First-principles data

[transition-state theory on rev-vdW-DF2//r2SCAN+rVV10] methylated amorphous SiO2 with 2.8 Si-CH3/nm² and 1.4 OH/nm² (model of SiOCH), reaction EtOH → OEt* + H* (by O-H scission, opening one of the surface's Si-O bonds; EtOH = ethanol), at a gas pressure of 10 Pa, in a 1.45 nm² simulation cell (remark: this method missed its lab check on sticking probabilities; one patch of a glass that a learned potential made; the product can fall back, so it assumes a further step that takes 1 s; the slab may have a lower form): log10(r_net / s⁻¹) per site at 150 °C, competing reactions neglected = -6.5, log10(r_net / s⁻¹) per site at 250 °C, competing reactions neglected = -7.8, log10(r_net / s⁻¹) per site at 350 °C, competing reactions neglected = -8.6, log10(r_net / s⁻¹) per site at 450 °C, competing reactions neglected = -9.2